When the (1 0 0) surface of Ca4PbTe5 (space group I4/mmm) (9.0 Å thick film) is calculated with HSE06 hybrid DFT, the conduction band minimum below the vacuum level is 3.08 eV.
We ran MACE-MPA-0 (machine-learned potential) on Bi2Ga (space group I4/mmm) and found that its enthalpy of formation is 0.09 eV per atom.
When B3Mo3Ni (space group Cmcm) is calculated with HSE03, the density of electronic states g(E) within roughly 0.4 eV on either side of the Fermi level is 0.296 states/eV per atom.
When a substitutional Au impurity at the vanadium site in C15 TaV2 (1 of 16 replaced) is calculated with DFT-LDA (remark: doubtful: it includes the strain energy of another functional's geometry), the substitution energy is -0.87 eV.
We ran r²SCAN+D4 on a substitutional Cd impurity at the Zn site (site 3 of 5) in AgBa2Zn7 (space group P-4m2) (1 of 28 replaced) (remark: doubtful: it includes the strain energy of another functional's geometry) and found that its substitution energy is -0.08 eV.
We ran MS-B86bl on Cd2Cu2MgPtY3 (space group Amm2) and found that its theoretical bandgap energy is 0.00 eV.
When a substitutional N impurity at the O site (site 4 of 4) in InLiO8W2 (space group C2/c) (1 of 32 replaced) is calculated with r2SCAN meta-GGA (remark: doubtful), the theoretical max. energy gap near EF is 1.536 eV.
When a neutral Cd monovacancy (site 3 of 3) in ordered Cd0.75Hg0.25Te (space group P3m1) (32-atom host supercell, chemical potentials taken from the elemental phases) is calculated with optB86b-vdW (remark: doubtful: it includes the strain energy of another functional's geometry), the defect formation enthalpy ΔHf is 2.25 eV.
We ran SG4 on Si substituting for C in Y2CN2O2 (space group P63/mmc) (1 in 6) and found that its substitution energy is 1.94 eV.
We ran PBEsol+DMFT on a substitutional Gd impurity at the Ru site in B2 AlRu (space group Pm-3m) (x_Gd = 12.5%) and found that its largest long-lived d-shell local moment in the paramagnetic state is 0.113 μB and its largest instantaneous d-electron local moment is 1.450 μB.
We ran DFT (PBEsol) on a neutral Hf monovacancy in B2C2HfSr (space group P-3m1) (supercell of 24 atoms) and found that its density of electronic states g(E) within roughly 0.4 eV on either side of the Fermi level is 0.191 states/eV per atom.
When the (010) surface of In3Ga2PAs4 (space group Cm) (6.2 Å film) is calculated with SevenNet-l3i5 (machine-learned potential), the surface energy σ is 0.51 J/m^2.
We ran DFT (PBEsol) on the (0 1 0) surface of Ca2O3Zn (space group Immm) (14.0 Å thick film) and found that its conduction band minimum below the vacuum level is 1.73 eV.
We ran PET-OMat-S (machine-learned potential) on Ag3AuInNi6Sn (space group P3m1) and found that its B0 is 111 GPa.
When a neutral As monovacancy (site 5 of 6) in ordered Ga0.375Al0.625As (space group Pmm2) (64-atom host supercell, chemical potentials taken from the elemental phases) is calculated with HSE06 hybrid DFT (remark: doubtful: it includes the strain energy of another functional's geometry), the defect formation enthalpy ΔHf is 4.37 eV.
When a substitutional N impurity at the O site in AlNbO4 (space group F-43m) (1 of 16 replaced) is calculated with HSE06 hybrid DFT, the theoretical max. energy gap near EF is 3.554 eV, the theoretical energy of the lowest unoccupied state relative to the highest occupied state is 1.317 eV and the total spin moment ms of the cell is 1 μB.
We ran DFT (PBEsol) on Fe substituting for Pd (next to 4 Mn and 8 Pt) in MnPt4Pd3 (space group C2/m) (1 in 12) and found that its substitution energy is -0.08 eV.
When a substitutional As impurity at the Co site in CsCl-type AlCo (1 of 16 replaced) is calculated with r2SCAN meta-GGA, the substitution energy is 3.27 eV.
When a neutral Pt monovacancy (site 3 of 3) in ordered CaPt2Ga1.5Al0.5 (space group P-4m2) (supercell of 30 atoms) is calculated with r²SCAN+SOC, the density of electronic states g(E) within roughly 0.4 eV on either side of the Fermi level is 0.407 states/eV per atom.
When a neutral Y monovacancy in AlO6Y3 (space group R-3) (40-atom host supercell, chemical potentials taken from the elemental phases) is calculated with r2SCAN meta-GGA, the defect formation enthalpy ΔHf is 13.91 eV.
We ran HSE06 hybrid DFT on Au4CuGa (space group Cmmm) (remark: doubtful: it includes the strain energy of another functional's geometry) and found that its enthalpy of formation is -0.11 eV per atom.
When YPdTl (space group P31m) is calculated with DFT (PBEsol), the density of electronic states g(E) within roughly 0.4 eV on either side of the Fermi level is 0.611 states/eV per atom.
We ran SevenNet-l3i5 (machine-learned potential) on NiYZn3 (space group P21/m) and found that its average volume per atom is 17.2 Å³/atom.
We ran PET-OMat-S+D3(BJ) (machine-learned potential) on ordered AlAs0.6Sb0.4 (space group Cm) and found that its average volume per atom is 25.2 Å³/atom.
We ran r2SCAN meta-GGA on a substitutional Ge impurity at the P site (site 4 of 6) in AlB2P3 (space group P3m1) (1 of 18 replaced) and found that its substitution energy is 2.06 eV.
When Ti3NbCo4Cu2 (space group Amm2) is calculated with PET-OMat-S (machine-learned potential) (remark: doubtful: the cell and its end members may not have kept one structure), the ΔH_mix relative to Ti2Co2Cu (P4/mbm) and Nb2Co2Cu (P4/mbm) is 3.710 meV per atom.
We ran DFT (PBEsol) on the (11-20) surface of MgPbSSe (space group P-6m2) (3.9 Å thick film) and found that its surface energy σ is 0.24 J/m^2.
When a substitutional Ni impurity at the Pt site (site 4 of 4) in Co7FePt8 (space group C2/m) (1 of 24 replaced) is calculated with r2SCAN meta-GGA, the density of electronic states g(E) within roughly 0.4 eV on either side of the Fermi level is 0.758 states/eV per atom, the spin polarization near the Fermi level is -58.06 %, the total spin moment ms of the cell is 61.3 μB and the maximum site-projected spin moment is 3.277 μB.
We ran DFT (PBEsol) on a (010) slab of Ir2Pt (approx. thickness 12 Å, Cu instead of the outermost Ir) and found that its theoretical bandgap energy is 0.00 eV.
When a neutral K vacancy in RbKAuSb (space group P21/m) (32-atom cell) is calculated with r²SCAN+D4, the total spin moment ms of the cell is 1 μB.
We ran r2SCAN meta-GGA on the (1 1 0) surface of ordered ScAs0.5Sb0.5 (space group P4/mmm) (11.2 Å thick film) and found that its valence band maximum below the vacuum level is 4.41 eV.
When a neutral Rh-on-Ti antisite in TiIrRhGa (space group I-4m2) (32-atom cell, from the pure elements) is calculated with r²SCAN+SOC (remark: doubtful: it includes the strain energy of another functional's geometry), the defect formation enthalpy ΔHf is 2.40 eV.